First-principles data

Mo<sub>2</sub>Tc<sub>2</sub>C<sub>3</sub> (#194) / r2SCAN / density: 9.34 g/cm³ / energy above competing phases: 22 meV/atom / cohesive energy: 6.77 eV/atom / states at Fermi level: 0.32 per eV per atom
Ca<sub>2</sub>Ir (#227) / r²SCAN+rVV10 / density: 4.75 g/cm³ / energy above competing phases: 331 meV/atom / cohesive energy: 4.01 eV/atom / states at Fermi level: 0.24 per eV per atom
La4Ni3Ir (Pmm2) / r2SCAN / density: 8.31 g/cm³ / energy above competing phases: 22 meV/atom / cohesive energy: 5.01 eV/atom / states at Fermi level: 0.71 per eV per atom
Ca3Y2Hf7In2Te5 (I4/mmm) / PBEsol / density: 8.36 g/cm³ / energy above competing phases: 34 meV/atom / states at Fermi level: 0.47 per eV per atom
CaTa2O4 (P-6m2) / r2SCAN / density: 8.83 g/cm³ / cohesive energy: 7.02 eV/atom
Na12(CN2)5 (C2/m) / r²SCAN+rVV10 / density: 2.05 g/cm³ / energy above competing phases: 51 meV/atom / cohesive energy: 4.22 eV/atom
Hf12Os9Au5 (Cmmm) / r2SCAN / density: 17.63 g/cm³ / energy above competing phases: 73 meV/atom / cohesive energy: 7.05 eV/atom / states at Fermi level: 0.33 per eV per atom
CaMg<sub>34</sub>B<sub>70</sub> (#175) / r2SCAN / density: 2.67 g/cm³ / energy above competing phases: 19 meV/atom / cohesive energy: 4.88 eV/atom / states at Fermi level: 0.22 per eV per atom